Crystal  Case  Method  Remark  Result
hydroxylated rutile SnO2(110), with 4.7 terminal OH and 4.7 bridging OH per nm²  reaction O-H* + MoO2Cl2 → O-MoO2Cl* + HCl at a full inhibitor layer of (dimethylamino)trimethylsilane (bound by SiMe3(NMe2) + H* → SiC3H9* + C2H7N; 2.3 per nm²), less one molecule per cell,, 1.29 nm² cell  r2SCAN+rVV10  sensitive to the slab's thickness  reacting H-Cl distance at the transition state 1.43 Å; reacting Mo-O distance at the transition state 1.95 Å; reacting O-H distance at the transition state 1.42 Å; reacting Mo-Cl distance at the transition state 2.78 Å
amorphous SiO2 with 4.1 OH per nm²  reaction [C6H5O3P]H* + MoO2Cl2 → [C6H5O3P]MoO2Cl* + HCl at a full inhibitor layer of phenylphosphonic acid (bound by PhPO3H2 + OH* → PC6H6O3* + H2O; 3.4 per nm²), less one molecule per cell,, 1.45 nm² cell  r2SCAN+rVV10  one patch of a glass that a learned potential made; the slab has a lower form  reacting H-Cl distance at the transition state 1.66 Å; reacting Mo-O distance at the transition state 2.24 Å; reacting O-H distance at the transition state 1.11 Å; reacting Mo-Cl distance at the transition state 3.21 Å
TiN (100), bare  reaction [C8H17O3P]H* + MoCl5 → [C8H17O3P]MoCl4* + HCl at a full inhibitor layer of octylphosphonic acid (bound by OctPO3H2 → PC8H18O3* + ½ H2; 5.0 per nm²), less one molecule per cell,, 1.78 nm² supercell  r2SCAN+rVV10  an unconfirmed saddle  reacting H-Cl distance at the transition state 1.56 Å; reacting Mo-O distance at the transition state 2.38 Å; reacting O-H distance at the transition state 1.16 Å; reacting Mo-Cl distance at the transition state 3.16 Å
amorphous WO₃ surface bearing 4.1 OH groups per square nanometer, a model of the native oxide on W metal  reaction O-H* + HfCl4 → O-HfCl3* + HCl at a full inhibitor layer of butylphosphonic acid (bound by BuPO3H2 + OH* → PC4H10O3* + H2O; 1.4 per nm²), 1.46 nm² supercell  r2SCAN+rVV10  one patch of a glass that a learned potential made  reacting H-Cl distance at the transition state 1.46 Å; reacting Hf-O distance at the transition state 2.02 Å; reacting O-H distance at the transition state 1.32 Å; reacting Hf-Cl distance at the transition state 2.81 Å